Simulation summary

Potassium substituting for gallium in ZnInGaO4 (IGZO) (R3m, no. 160) was studied in r²SCAN, where its Q_Bader(K), q = -2 equals 0.77 e.